- Al₃InAs₂Sb₂ (R3m, no. 160), pressure: 3 GPa: HSE06 hybrid DFT calculated smallest direct gap 1.284 eV